DFT results

compound	case	theory	remark	BDE(0 K) [eV]
splitting of a free ScOF molecule into neutral ScF and O fragments	-	r2SCAN-D4//ωB97X-D3(BJ)	not checked against measurements	6.94
gas-phase dissociation Rh(EtCp)(cod) → Rh(cod) + EtCp	cod: 1,5-cyclooctadiene	PBE0-D3(BJ)//ωB97X-D3(BJ)	not checked against measurements	3.87